- La5Ga2Ge5 in C2/m, #12: r²SCAN mean Bader basin volume (La) 24.1 Å³, mean Bader basin volume (Ga) 20.9 Å³, mean Bader basin volume (Ge) 28.9 Å³